DFT results

LDA predicts that tetragonal Sc4Ga2O in I4/mmm (remark: doubtful: it includes the strain energy of another functional's geometry) has a ΔEf of -1.39 eV per atom.
HSE gives a cubic Fr2NaAlCl6(110) slab in Fm-3m (slab thickness = 14.6 Å) a surface energy γ of 0.20 J m⁻².
r²SCAN predicts that a cubic Fe3Sn(111) slab in Pm-3m (slab thickness = 4.3 Å) has a magnetic moment per atom of 2.13 μ_B/atom.
DD-r2SCANH predicts that orthorhombic K2AuP in Cmcm has a calculated maximum gap around the Fermi energy of 1.833 eV and a calculated energy gap between occupied and unoccupied states of 1.833 eV.
MS1 predicts that the neutral S vacancy in rhombohedral Pb7S6Se in R-3 (supercell size: 28 atoms, reference: pure elements) (remark: doubtful: it includes the strain energy of another functional's geometry) has an E_form of 1.97 eV.
PET-OMat-S (machine-learned potential) predicts that the neutral Co vacancy in tetragonal CrCoAl5 in P4/mmm (supercell size: 28 atoms, reference: pure elements) has an E_form of 1.75 eV.
HSE gives Pb replacing Sn in hexagonal Ba4CaAl5Sn in P-6m2 (1/4 substitution) (remark: doubtful) an electronic density of states near the Fermi level (within about 0.4 eV) of 0.245 states/eV per atom.
r²SCAN predicts that tetragonal Mn2Au10AlIn in I4/mmm has a mean atomic volume of 18.5 A^3/atom.
r²SCAN gives orthorhombic Zn2Cu3NiSe8 in Imm2 a mean atomic volume of 19.6 A^3/atom.
HSE gives BaPo in Fm-3m a calculated energy band gap of 2.09 eV.
N12 predicts that a neutral Pt antisite on the Ir site in tetragonal BaPtIrGe2 in I-4m2 (calculated in a cell of 25 atoms) has an electronic density of states near the Fermi level (within about 0.4 eV) of 0.517 states/eV per atom.
r²SCAN predicts that an orthorhombic AgCuF3(001) slab in Pnma (slab thickness = 8.3 Å) (remark: doubtful) has a valence band maximum below the vacuum level of 6.52 eV.
GGA-PBEsol predicts that an orthorhombic Ir6CoGa5(001) slab in Immm (slab thickness = 12.7 Å) has a magnetic moment per atom of 0.16 μ_B/atom.
HSE06+D3(BJ) predicts that a sheet of Te2SeO7 in Pmn21 (1 layer) has a calculated min. direct gap of 4.831 eV and a mh* (harmonic average over directions) of 1.509 m0.
r2SCAN+rVV10 gives vanadium replacing Mo in tetragonal MoOCl4 in I4 (1/4 substitution) a calculated maximum gap around the Fermi energy of 1.118 eV and a calculated energy gap between occupied and unoccupied states of 1.118 eV.
r²SCAN predicts that orthorhombic SrAg2GeS4 in Pmn2_1 has an electron effective mass m* of 0.23 m0.